Simulation summary

compound; symmetry; case; functional; remark; result
FeB-type hafnium monosilicide(001) slab; -; 7.8 Å slab; rev-vdW-DF2; -; electron work function 4.30 eV
RhPtNi2; I-4m2, #119; -; r²SCAN; -; formation energy from the elements -0.06 eV per atom
SnPtTa4Te12; P-1, #2; -; vdW-DF-C09; doubtful: it includes the strain energy of another functional's geometry; alloy formation enthalpy from the C2/m parent compounds PtTa2Te6 and SnTa2Te6 7.983 meV per atom
TiNb2Mo3; Amm2; (010) surface, 6.8 Å film; HSE06; -; DOS near E_F (about ±0.2 eV) 0.990 states/eV per atom
Ti2Co2Cu; P4/mbm; -; HSE06; doubtful: it includes the strain energy of another functional's geometry; formation energy from the elements -0.03 eV per atom
LuAgTe2; P-421m, #113; -; AM05; doubtful: it includes the strain energy of another functional's geometry; formation energy from the elements -0.80 eV per atom
HfRuPtSi2(100) slab; I-4m2, #119; 3.9 Å slab; PBEsol; -; electron work function 4.69 eV
Tl2TiO3; Pnma, #62; -; r²SCAN; -; cell volume per atom 20.1 Å^3/atom
AlHfNbO6; P42nm, #102; -; r2SCAN+rVV10; -; electron band mass 1.26 m_e
Mg3Se2Te; Cc; As substituting for Se (site 1 of 2), 1 in 16; mBJ; -; "net spin magnetic moment per cell 1 μB; maximum spin magnetic moment on a single atom 0.354 μB"
Pt7Cu; Fm-3m, #225; Ag-for-Pt substitution (next to 12 Pt), 1 in every 28 substituted; LDA; -; DOS near E_F (about ±0.4 eV) 1.151 states/eV per atom
MgNi2O4; I41/amd, #141; Ca-for-Mg substitution, 1 in every 4 substituted; PBEsol; -; ΔE_sub -0.27 eV
Zr3Se4; C2/m; (110) surface, 10.4 Å film; r²SCAN; -; electron work function 4.18 eV
PdAg3(10-11) slab; P63/mmc, #194; 10.1 Å slab; LDA (VWN); -; DOS near E_F (about ±0.2 eV) 0.269 states/eV per atom
Ga2AlBAs4; R3m, #160; -; r2SCAN+D4; -; directional harmonic mean hole mass ⟨1/m_h*⟩⁻¹ 0.151 m_e
Ni3GeSe4; I-42m, #121; -; r²SCAN; -; cell volume per atom 19.7 Å^3/atom
YGa3(10-11) slab; R-3m, #166; 10.4 Å slab; WC; doubtful: it includes the strain energy of another functional's geometry; surface energy per unit area 1.05 J/m^2
W2Ru3Ir3; Pm, #6; Ag-for-Ir substitution (site 3 of 3), 1 in every 12 substituted; PBEsol; -; DOS near E_F (about ±0.4 eV) 0.546 states/eV per atom
La3Ir2; R-3, #148; -; r²SCAN; -; "length of lattice vector a 8.914 Å; length of lattice vector c 17.52 Å"
MnGaAl2; I4/mmm, #139; -; PET-OMat-S (machine-learned potential); -; formation energy from the elements -0.18 eV per atom
Rb2K2HgP2; R-3m, #166; In-for-Hg substitution, 1 in every 4 substituted; Hartree-Fock; -; maximum spin magnetic moment on a single atom 0.018 μB
In3GaAl4As8; Cm; -; HSE06; -; "calculated largest energy gap near the Fermi level 1.489 eV; calculated energy gap between occupied and unoccupied states 1.489 eV"
Ta3W3Mo2; Amm2, #38; vanadium-for-Ta substitution (next to 2 Mo, 2 Ta and 4 W), 1 in every 12 substituted; HSE06; -; ΔE_sub 0.08 eV
ilmenite nickel titanate; R-3, #148; Bi-for-Ti substitution, Bi doping level: 25%; TASK; not the ground state; "net spin magnetic moment per cell 8.99 μB; maximum spin magnetic moment on a single atom 1.796 μB"